[HSE06 on r²SCAN+rVV10 geometries] Mg:ZrO2 in the antipolar Pbca phase, 3.12 cation% Mg, with compensating V_O on 1.56% of O sites, lattice-matched to the polar phase's (001) plane under -3% biaxial strain, own minimum-energy orientation, cation disorder from a single Zr31MgO63 SQS (remark: not checked against measurements): calculated E_gap (counting any defect levels) = 5.27 eV
[HSE06 on r²SCAN+rVV10 geometries] polar orthorhombic (Pca21) Hf0.5Zr0.5O2 with Ga on 6.25% of the cation sites and compensating vacancies on 1.56% of the O sites, film orientation (001), 0% biaxial strain, Hf15Zr15Ga2O63 simulation cell, one quasi-random structure (remark: not checked against measurements): calculated E_gap (counting any defect levels) = 5.14 eV
[LDA] GaN:Li,Zr (2.08 and 4.17 cat%, respectively), layered hexagonal structure with the layers fixed flat, σ = 0, single SQS configuration, Ga45Zr2LiN48 (remark: the same calculation in HSE06 missed its lab check): calculated E_gap (counting any defect levels) = 1.58 eV
[HSE06] gadolinium and tantalum co-doped Hf0.5Zr0.5O2, monoclinic P21/c polymorph, 12.5% and 12.5% of cation sites respectively, σ = 0, single SQS configuration, Hf12Zr12Gd4Ta4O64 (remark: not checked against measurements; 4f levels left out): calculated E_gap (counting any defect levels) = 5.04 eV
[HSE06 on r²SCAN+rVV10 geometries] Al0.67Sc0.33N:Gd (8.33 cat%), layered hexagonal structure with the layers fixed flat, σ = 0, single SQS configuration, Al28Sc16Gd4N48 (remark: this method missed its lab check; 4f levels left out): calculated E_gap (counting any defect levels) = 2.25 eV
[HSE06 on r²SCAN+rVV10 geometries] wurtzite GaN with Sc on 16.7% of the cation sites, (0001) film at +3% biaxial strain, one quasi-random Ga40Sc8N48 cell (remark: this method missed its lab check): calculated E_gap (counting any defect levels) = 3.08 eV
[r²SCAN+rVV10] polar orthorhombic (Pca21) HfO2 with Sr on 3.12% of the cation sites and compensating vacancies on 1.56% of the O sites, (001) film at -1% biaxial strain, one quasi-random Hf31SrO63 cell (remark: not checked against measurements): calculated E_gap (counting any defect levels) = 4.21 eV
[HSE06 on r²SCAN+rVV10 geometries] polar orthorhombic (Pca21) HfO2, (011) film, biaxial strain ε = -1%, lowest-lying unconstrained +P to −P path found, 32 f.u.: calculated E_gap (at the transition state) = 6.22 eV
[r²SCAN+rVV10] Hf0.5Zr0.5O2 in the antipolar Pbca phase with Ge substituting on 3.12% of cation sites and uncompensated V_O on 3.12% of O sites, σ = 0, single SQS configuration, Zr16Hf15GeO62 (remark: not checked against measurements): calculated E_gap (counting any defect levels) = 1.60 eV
[HSE06] (Gd,Sc):HfO2, tetragonal P42/nmc, 6.25% Gd plus 6.25% Sc cation-site substitution with compensating vacancies on 3.12% of O sites, σ = 0, single SQS configuration, Hf28Gd2Sc2O62 (remark: not checked against measurements; the tetragonal cell is distorted, and is tetragonal only on average; 4f levels left out): calculated E_gap (counting any defect levels) = 5.93 eV
[HSE06 on r²SCAN+rVV10 geometries] magnesium- and titanium-codoped wurtzite GaN, with 8.33% and 8.33% of cation sites occupied, respectively, σ = 0, single SQS configuration, Ga40Mg4Ti4N48 (remark: this method missed its lab check): calculated E_gap (counting any defect levels) = 2.98 eV
[HSE06 on r²SCAN+rVV10 geometries] wurtzite Al0.83Sc0.17N alloyed with Y at 2.08% of the cation sites, σ = 0, Al39Sc8YN48 SQS (one configuration), lowest path found for P reversal of 48 f.u., no constraint on the path: calculated E_gap (at the transition state) = 4.52 eV
[LDA] antipolar orthorhombic (Pbca) HfO2 with Er on 6.25% of the cation sites and compensating vacancies on 1.56% of the O sites, stress-free, one quasi-random Hf30Er2O63 cell (remark: not checked against measurements; 4f levels left out): calculated E_gap (counting any defect levels) = 3.83 eV
[HSE06 on r²SCAN+rVV10 geometries] layered hexagonal (held flat) AlN with Zn on 16.7% of the cation sites and Ti on 16.7% of the cation sites, stress-free, one quasi-random Al32Zn8Ti8N48 cell (remark: this method missed its lab check): calculated E_gap (counting any defect levels) = 1.23 eV
[HSE06 on r²SCAN+rVV10 geometries] wurtzite AlN with B on 2.08% of the cation sites, stress-free, one quasi-random Al47BN48 cell, lowest unconstrained path found for polarization reversal in 48 formula units: calculated E_gap (at the transition state) = 5.16 eV
[HSE06 on r²SCAN+rVV10 geometries] α-PbO2-type TiO2 with 2 Sc for Ti and 2 Cl for O in 8 formula units, lowest arrangement found, stress-free, space group P-1 (remark: not checked against measurements; the α-PbO2-type cell is partly reconstructed; the α-PbO2-type cell's phonons weren't tested): calculated E_gap = 4.17 eV